Simulation summary

Compound; Case; Theory; Remark; ⁷¹Ga C_Q [MHz]; Quadrupolar asymmetry
a-InGaZnO4 model prepared by cooling at 270 K/ps; "Ga atom (bonded to 5 O; 2.28 Å from the defect) at interstitial H (charge -1; as a hydroxyl; nearest metals Zn at 2.1 Å, Ga at 2.3 Å, Ga at 2.5 Å, In at 2.9 Å and In at 3.2 Å)"; DFT (r2SCAN); "such values missed their lab check; a learned potential made the glass; metals trap two of the electrons, and in HSE06 such forms are almost never as stable as charge +1; includes a lasting rearrangement of the glass"; 18.7; 0.54